With r2SCAN meta-GGA, we obtain for substitutional gallium on the silicon site (Ga_Si) in La5Si2Sb (Fmmm, orthorhombic) (1 of 8 replaced) an electronic DOS in a window of about ±0.4 eV centered on the Fermi energy of 1.078 states/eV per atom.
Calculations on ordered TiTa0.5Nb0.5Al6 (P4/mmm, tetragonal) with DFT (PBEsol) yield an electronic DOS in a window of about ±0.4 eV centered on the Fermi energy of 0.309 states/eV per atom, a G_Hill of 103.1 GPa, a modulus of elasticity (Hill average) of 241.9 GPa, a C11 of 229.6 GPa, a C12 of 97.96 GPa and a C13 of 49.45 GPa.
With DFT (PBEsol), we obtain for ordered Rb2MgI0.5Cl0.5Br3 (C2/m, monoclinic) (remark: doubtful) a direction-averaged hole mass m_h (harmonic mean) of 0.926 m_0.
Calculations on SrLa4 (I4/mmm, tetragonal) with r2SCAN meta-GGA yield an electronic DOS in a window of about ±0.4 eV centered on the Fermi energy of 1.510 states/eV per atom.
With HSE06 hybrid DFT, we obtain for the (001) surface of CaFeGe2O6 (C2/c) (7.8 Å film) a largest single-site spin moment (m_max) of 3.558 μB.
With PET-OMat-S (machine-learned potential), we obtain for Zr5Pt (Cmmm) an elastic Debye temperature θ_D of 185.5 K.
With DFT-LDA, we obtain for a (001) slab of Pu2Pt (Pnma, orthorhombic) (18.4 Å thick layer) an electronic DOS in a window of about ±0.2 eV centered on the Fermi energy of 4.218 states/eV per atom, an electron spin polarization in an energy window around E_F of 86.95 % and a largest single-site spin moment (m_max) of 5.162 μB.
Calculations on substitutional tantalum on the yttrium site (Ta_Y) in YPd7 (Fm-3m, cubic) (1 of 4 replaced) with HSE06 hybrid DFT (remark: doubtful) yield an electronic DOS in a window of about ±0.4 eV centered on the Fermi energy of 0.681 states/eV per atom.
With r2SCAN+D3(BJ)-ATM, we obtain for MgZnGaPN4 (Pc) a mean atomic volume of 10.7 A^3/atom.
Calculations on neutral oxygen at an interstitial site (O_i) in Ru3Te8 (R-3, rhombohedral) (33 atoms/cell) with r2SCAN meta-GGA yield a largest host-atom relaxation distance of 0.196 Å.
Calculations on MgTi (P4/nmm, tetragonal) with HSE06 hybrid DFT yield a calculated energy band gap of 0.00 eV.
With HSE06 hybrid DFT, we obtain for a neutral Hf-on-Cu antisite in HfTiNi2Cu2Ga2 (P-4m2) (32-atom cell) an electronic DOS in a window of about ±0.4 eV centered on the Fermi energy of 0.304 states/eV per atom.
With r2SCAN meta-GGA, we obtain for a neutral magnesium-on-aluminum antisite (Mg_Al) in CaMg8Al4 (C2/m, monoclinic) (26 atoms/cell) an electronic DOS in a window of about ±0.4 eV centered on the Fermi energy of 0.369 states/eV per atom.
Calculations on a neutral native selenium interstitial (Se_i) in Sc6BSe5 (C2/m, monoclinic) (36 atoms/cell) with HLE17 yield an electronic DOS in a window of about ±0.4 eV centered on the Fermi energy of 0.487 states/eV per atom.
With r2SCAN+D3(BJ), we obtain for a (11-20) slab of CdS (R3m, rhombohedral) (10.3 Å thick layer) a calculated energy band gap of 2.12 eV. In experiments on bulk CdS (wurtzite, P63mc), the band gap is 2.41 eV (direct).
With PET-OMat-S (machine-learned potential), we obtain for a (010) slab of HfCoSi (Pnma, orthorhombic) (5.7 Å thick layer) a surface energy σ of 2.31 J/m^2.
Calculations on a (100) slab of CaPdNiP2 (I-4m2, tetragonal) (4.0 Å thick layer) with DFT-LDA yield an electronic DOS in a window of about ±0.2 eV centered on the Fermi energy of 0.315 states/eV per atom.
Calculations on a (110) slab of AgCu9 (P4/mmm, tetragonal) (3.7 Å thick layer) with r2SCAN+D3(BJ)-ATM (remark: doubtful: it includes the strain energy of another functional's geometry) yield a surface energy σ of 1.82 J/m^2.
Calculations on a neutral selenium vacancy (V_Se) (site 3 of 5) in ordered ZnS0.125Se0.875 (Cm, monoclinic) (32-atom cell, chemical potentials of the pure elements) with DFT (PBEsol) (remark: doubtful: it relaxed to a cell whose proportions differ from the given one's by over 8%) yield a ΔE_f of 3.52 eV.
Calculations on Hf2PdNi3Al2 (P3m1, trigonal) with MS-B86bl yield an electronic DOS in a window of about ±0.2 eV centered on the Fermi energy of 0.584 states/eV per atom.
With r2SCAN meta-GGA, we obtain for a neutral calcium vacancy (V_Ca) (next to 12 Al and 4 Ca) in ordered Ba0.25Ca0.75Al2 (P3m1, trigonal) (36 atoms/cell) an electronic DOS in a window of about ±0.4 eV centered on the Fermi energy of 0.465 states/eV per atom.
With PET-MAD-S 1.6 (machine-learned potential), we obtain for the (010) surface of avogadrite (KBF4) (Pnma) (8.2 Å film) a surface energy σ of 0.24 J/m^2.
Calculations on a (100) slab of SrInN (P4/nmm, tetragonal) (5.8 Å thick layer) with r2SCAN+D3(BJ)-ATM yield a surface energy σ of 1.07 J/m^2.
With MS-PBEl, we obtain for a neutral indium vacancy (V_In) in Sr5Ag2In (Fmmm, orthorhombic) (32-atom cell, chemical potentials of the pure elements) (remark: doubtful: it includes the strain energy of another functional's geometry) a ΔE_f of 1.55 eV.